According to r2SCAN+D3, orthorhombic BiIBrCl (space group Pnma, No. 62) has an electron mass in the lightest direction of 0.25 mₑ, an electron mass in the heaviest direction of 4.71 mₑ, a density-of-states mass of the electrons of 2.27 mₑ, an electrons' distance to the next band at their edge of 0.01 eV, an electrons' least distance to the next band, among the states near their edge of 0.00 eV and a hole mass in the lightest direction of 1.18 mₑ.